* α-cristobalite SiO2(101) with 4.9 single Si-OH groups per nm², reaction O-Ni(dmap)* + H2O → O-Ni(OH)* + Hdmap (co-reactant's ligand exchange; following O-H* + Ni(dmap)2 → O-Ni(dmap)* + Hdmap; the grafted Ni is bonded to one O of the surface; dmap = 1-dimethylamino-2-propoxo), 1.63 nm² cell: transition-state theory on HSE06-D3(BJ)//r2SCAN+rVV10 (remark: r2SCAN+rVV10 missed its lab check on barriers; a higher saddle may lie on the way; the products lie above the transition state; the reference surface isn't in its lowest form; the reference surface relaxed to a lower form) log k (base 10, s⁻¹) referenced to the adsorbed state, T = 300 °C 8.6, log k (base 10, s⁻¹) referenced to the adsorbed state, T = 400 °C 9.2
* hydroxylated m-HfO2(-111) surface with 2.3 nm⁻² terminal and 2.3 nm⁻² bridging OH, reaction O-H* + SiH3Cl → O-SiH3* + HCl (first ligand exchange), 1.31 nm² cell: HSE06-D3(BJ)//r2SCAN+rVV10 (remark: other bonds change too) calculated thin-slab band gap including surface states after the reaction and removal of any gaseous product 5.78 eV, slab HOMO energy vs. vacuum after reaction (any gas-phase product removed) -7.55 eV, energy of the slab's lowest unoccupied state relative to the vacuum level after reaction and removal of any gas-phase product -1.77 eV